## wurtzite indium(III) nitride in P6_3mc, H_{N} center, direction-averaged, defect charge +2, carrier-phonon scattering not included
HSE06 (partly with r2SCAN force constants) + T-matrix and Boltzmann transport results
remark: the same calculation in r2SCAN missed its lab check on dopants that give free carriers; the defect's scattering is probably a little low; rough, as an atom is too loosely held to be harmonic
threshold defect concentration (lowering the lattice thermal conductivity at 300 K by 10%): 2.1e+18 cm⁻³
threshold defect concentration (lowering the lattice thermal conductivity at 300 K by 50%): 3.4e+19 cm⁻³